* α-cristobalite SiO₂ cut along the (101) plane and hydroxylated to 4.9 Q³ Si–OH groups per nm², etch step (*NH)SiF2(CH3) + HF(g) + H2O(g) → *NH2 + H2O(g) + SiF3(CH3)(g) (HF breaking the last Si-N back bond, with H2O as the proton's relay), A_cell = 1.63 nm²: r²SCAN+rVV10 equilibrium length of the product's new N-H bond 1.01 Å